Q: What does r2SCAN on HSE06 geometries give for an Y interstitial (Y_{i}) in c-elemental silicon (charge +2, spin 1/2, about C3v symmetry, nucleus: Si with 4 Si at 2.35 Å, 5.99 Å from the atom with the most spin, mean of 3 alike) (remark: the isotropic part lacks core polarization)?
A: The isotropic ²⁹Si hyperfine coupling a is -16.9 MHz and the axial ²⁹Si hyperfine coupling b (A∥ = a + 2b) is -0.69 MHz.